formula & case & functional & remark & result \\
\hline
amorphous 1:2:1 indium-gallium-zinc oxide & O atom (bonded to 2 Ga and 1 Zn; 2.87 Å from the defect) at an O vacancy (charge 0; the missing O was bonded to 1 In and 2 Ga; nearest metals Ga at 1.4 Å, In at 1.7 Å, Ga at 2.9 Å, Zn at 3.3 Å and Ga at 3.4 Å) & r2SCAN meta-GGA & not checked against measurements; a learned potential made the glass; with the core hole its sign may differ & initial-state O 1s core-level binding energy shift relative to the O average in the defect-free film -0.28 eV; initial-state contribution to the O 1s binding energy shift, referenced to the same atom with no defect present -0.25 eV \\
pseudomorphic Pb film on Zr(0001) & - & r2SCAN+rVV10 & this method missed its lab check on wetting; the slab's magnetism may be an artefact & differential formation energy per atom of monolayer 1, unstrained bulk metal reference (wetting if negative) -0.87 eV; ΔE per atom for adding monolayer 2 from unstrained bulk metal 0.13 eV; ΔE per atom for adding monolayer 3 from unstrained bulk metal 0.06 eV; surface energy change Δγ at 1 ML, with the film metal referenced to its bulk -1.53 J/m2; E_b(1 ML) = (E_slab + N E_atom − E_ML/slab)/N 3.97 eV; energy cost per atom of placing the first monolayer in the second layer, with the substrate's top layer above it 0.60 eV \\